Computed values

At the LDA on r2SCAN+rVV10 geometries level, an isolated slab with 5 metal-atom layers built from bulk ferroelectric Pca21 Hf0.5Zr0.5O2 in the (111) orientation (spontaneous polarization along c, Hf and Zr on alternating atomic planes, 2:1 F-for-O exchange, 4 O replaced per 45 Å² of each surface) (remark: not checked against measurements) shows a vacuum level offset ΔE_vac (positive polar face minus negative polar face) of -0.45 eV.
According to r2SCAN+rVV10, an isolated slab with 5 metal-atom layers built from bulk ferroelectric Pca21 HfO2 in the (111) orientation (polar c axis, 4 O replaced with F (2 F per O) on each face of a 45 Å² surface cell) (remark: not checked against measurements) has a vacuum level offset ΔE_vac (positive polar face minus negative polar face) of -0.51 eV and an ionisation energy minus that of the adsorbate-free film (taken from the bulk valence band edge, mean of both sides) of 1.43 eV.